First-principles data

Formula, Symmetry, Case, Theory, Ionization energy [eV]
YGaF6 (001), Fm-3m, t_film = 8.1 Å, DFT-PBEsol, 9.1